{"formula": "BiAlSb2Te6", "sg": "R3m", "xc": "DFT (LDA)", "average volume per atom [Å^3/atom]": 30.3}
{"formula": "Mg2AuIn", "sg": "Pmm2", "case": "+2% biaxial strain in the (010) plane", "xc": "PET-OMat-S (machine-learned potential)", "average volume per atom [Å^3/atom]": 21.6}
{"formula": "SnSi₂Ge₃", "sg": "P3m1, No. 156", "case": "-0.5% strain applied along the [0001] axis", "xc": "DFT (r2SCAN)", "average volume per atom [Å^3/atom]": 23.6}
{"formula": "CrMoC₂", "sg": "R3̄m, No. 166", "case": "(0001)-plane biaxial strain: +1%", "xc": "DFT-PBE", "average volume per atom [Å^3/atom]": 9.7}